Simulation summary

Crystal & Space group & Case & Method & Remark & Result \\
\hline
hexagonal Ru3 Si2 Y1 & P6/mmm & (10-10) in-plane biaxial strain of +2% & optB88-vdW & - & DOS within ~0.2 eV of E$_F$ 0.982 states/eV per atom \\
orthorhombic Au1 V4 & Fmmm & - & DFT-r2SCAN & - & theoretical density 9.399 g/cm3; average nearest-neighbor distance 2.529 angstrom; lattice parameter along the a axis 3.175 angstrom; cell parameter along the b axis 4.288 angstrom; cell length c 20.80 angstrom; average nearest-neighbor distance at the 14-coordinate V site 2.799 angstrom \\
Sc3FeS6 & R-3 & no spin & DFT-PBEsol & - & V/N 18.9 Å³/atom \\
monoclinic Bi3 S3 Sb1 & P2$_1$/m & (100) in-plane biaxial strain of -1% & DFT-PBEsol & - & V/N 29.4 Å³/atom \\
orthorhombic Ag1 Ni1 & Pmma & spins antiparallel between neighbouring (010) planes & DFT-HSE06 & - & theoretical band gap E$_g$ 0.00 eV \\
tetragonal Nb1 O6 Sc1 Sr2 & I4/m & - & MACE-MPA-0 (machine-learned potential) & without LO-TO splitting & highest-frequency Γ mode without LO–TO splitting 769 1/cm \\
antiperovskite Ca3SnO & Pm-3m & +1.5% biaxial strain in the (110) plane & DFT-r2SCAN & - & total energy per atom referenced to zero strain 4.164 meV per atom; average in-plane normal stress (+ tensile, − compressive) 2.083 GPa \\
monoclinic Ag3 Al4 Ir6 Rh3 & Cm & - & DFT-HSE06 & - & DOS within ~0.4 eV of E$_F$ 0.580 states/eV per atom \\